Calculated properties

Crystal & Space group & Method & Result \\
\hline
Ta2VW & Fm-3m & r²SCAN & average Bader volume per Ta atom 16.5 Å^3; average Bader volume per V atom 11.9 Å^3; average Bader volume per W atom 21.4 Å^3 \\
C$_{11}$H$_7$Cl$_3$N$_2$O & P$\bar{1}$, No. 2 & r²SCAN+rVV10 & average Bader volume per C atom 9.2 Å^3; average Bader volume per H atom 5.3 Å^3; average Bader volume per O atom 16.5 Å^3; average Bader volume per N atom 17.7 Å^3; average Bader volume per Cl atom 29.5 Å^3 \\
SrCu$_4$Sb$_2$ & P4$_2$/mnm, No. 136 & r²SCAN & average Bader volume per Sr atom 18.3 Å^3; average Bader volume per Cu atom 14.6 Å^3; average Bader volume per Sb atom 28.4 Å^3 \\
Cu$_2$Ga$_2$TeSe$_3$ & C2, No. 5 & r²SCAN & average Bader volume per Cu atom 15.7 Å^3; average Bader volume per Ga atom 15.7 Å^3; average Bader volume per Te atom 35.2 Å^3; average Bader volume per Se atom 29.0 Å^3 \\
Cu$_2$ZrTe$_2$S & C2/m, No. 12 & r²SCAN & average Bader volume per Cu atom 14.6 Å^3; average Bader volume per Zr atom 14.4 Å^3; average Bader volume per Te atom 35.1 Å^3; average Bader volume per S atom 27.7 Å^3 \\
TaSbO$_5$ & P2$_1$/m, No. 11 & r²SCAN & average Bader volume per Ta atom 9.0 Å^3; average Bader volume per Sb atom 12.8 Å^3; average Bader volume per O atom 17.7 Å^3 \\
ScAuSi & P$\bar{6}$2m, No. 189 & r²SCAN & average Bader volume per Sc atom 11.0 Å^3; average Bader volume per Au atom 23.0 Å^3; average Bader volume per Si atom 18.1 Å^3 \\
In2S3 & I41/amd & r²SCAN & average Bader volume per In atom 16.4 Å^3; average Bader volume per S atom 29.2 Å^3 \\
NaYbSe2 & P63/mmc & r²SCAN+rVV10 & average Bader volume per Na atom 9.9 Å^3; average Bader volume per Yb atom 15.1 Å^3; average Bader volume per Se atom 37.4 Å^3 \\
MnFe$_4$Ir$_{15}$ & P4/mmm, No. 123 & r²SCAN & average Bader volume per Mn atom 8.9 Å^3; average Bader volume per Fe atom 9.0 Å^3; average Bader volume per Ir atom 15.4 Å^3 \\
Zr$_2$Pt$_9$Ge & P4/mmm, No. 123 & r²SCAN & average Bader volume per Zr atom 11.3 Å^3; average Bader volume per Pt atom 17.3 Å^3; average Bader volume per Ge atom 12.6 Å^3 \\
K$_2$SrCu$_2$Cl$_6$ & C2/m, No. 12 & r²SCAN+rVV10 & average Bader volume per K atom 22.9 Å^3; average Bader volume per Sr atom 18.6 Å^3; average Bader volume per Cu atom 15.9 Å^3; average Bader volume per Cl atom 34.2 Å^3 \\
Li$_4$CrO$_4$ & Cmcm, No. 63 & r²SCAN+U & average Bader volume per Li atom 3.0 Å^3; average Bader volume per Cr atom 8.3 Å^3; average Bader volume per O atom 16.5 Å^3 \\
Sc$_5$Pt$_2$As & I4/mcm, No. 140 & r²SCAN & average Bader volume per Sc atom 12.7 Å^3; average Bader volume per Pt atom 30.4 Å^3; average Bader volume per As atom 33.6 Å^3 \\
C10H8ClMnN3O2 & P-1 & r²SCAN+rVV10 & average Bader volume per Mn atom 12.1 Å^3; average Bader volume per C atom 9.5 Å^3; average Bader volume per O atom 16.9 Å^3; average Bader volume per N atom 11.9 Å^3; average Bader volume per H atom 6.0 Å^3; average Bader volume per Cl atom 34.3 Å^3 \\
Na2BiF6 & P42/mnm & r²SCAN & average Bader volume per Na atom 8.2 Å^3; average Bader volume per Bi atom 14.9 Å^3; average Bader volume per F atom 17.9 Å^3 \\
BaZnSn$_2$F$_8$ & P$\bar{1}$, No. 2 & r²SCAN+rVV10 & average Bader volume per Ba atom 23.3 Å^3; average Bader volume per Zn atom 9.1 Å^3; average Bader volume per Sn atom 20.3 Å^3; average Bader volume per F atom 13.8 Å^3 \\
CaCoZn2Ga & P4/mmm & r²SCAN & average Bader volume per Ca atom 14.9 Å^3; average Bader volume per Co atom 15.6 Å^3; average Bader volume per Zn atom 20.5 Å^3; average Bader volume per Ga atom 22.2 Å^3 \\
Nb2PdPt6 & C2/m & r²SCAN & average Bader volume per Nb atom 11.8 Å^3; average Bader volume per Pd atom 14.5 Å^3; average Bader volume per Pt atom 17.1 Å^3 \\
Ba2CaMnFe2F14 & C2/c & r²SCAN+U & average Bader volume per Ba atom 23.6 Å^3; average Bader volume per Ca atom 11.3 Å^3; average Bader volume per Mn atom 9.8 Å^3; average Bader volume per Fe atom 7.2 Å^3; average Bader volume per F atom 13.9 Å^3 \\
Cs$_2$Au$_3$Sb$_4$ & Fmmm, No. 69 & r²SCAN+rVV10 & average Bader volume per Cs atom 38.5 Å^3; average Bader volume per Au atom 29.1 Å^3; average Bader volume per Sb atom 35.4 Å^3 \\
Y$_2$PoS$_2$ & P$\bar{3}$m1, No. 164 & r²SCAN+rVV10 & average Bader volume per Y atom 15.7 Å^3; average Bader volume per Po atom 45.6 Å^3; average Bader volume per S atom 29.2 Å^3 \\
Ca$_2$GaAlO$_5$ & Cmc2$_1$, No. 36 & r²SCAN & average Bader volume per Ca atom 11.2 Å^3; average Bader volume per Ga atom 7.5 Å^3; average Bader volume per Al atom 3.4 Å^3; average Bader volume per O atom 13.5 Å^3 \\
Ta$_4$SnC$_2$As & P$\bar{6}$m2, No. 187 & r²SCAN & average Bader volume per Ta atom 13.2 Å^3; average Bader volume per Sn atom 24.0 Å^3; average Bader volume per C atom 11.7 Å^3; average Bader volume per As atom 19.7 Å^3 \\